Simulation summary

DFT-PBEsol run on delta-AuSn (P63/mmc), +0.75% uniaxial strain along [0001] finished: calculated band-gap energy = 0.00 eV; vs experiment: unstrained AuSn (B8_1, P63/mmc): band gap = 0 eV (a metal, no gap)